Computed values

| compound | symmetry | case | theory | average nearest-neighbor distance [Å] | z_max − z_min of the slab's atomic positions [Å] | smallest interatomic separation [Å] |
|---|---|---|---|---|---|---|
| MgSc₃Pd₂(110) | #123 | d_slab = 7.1 Å | r2SCAN | 2.795 | 4.975 | 2.640 |
| PbN₃Br(010) | #62 | d_slab = 6.3 Å | r2SCAN | 1.794 | 5.433 | 1.160 |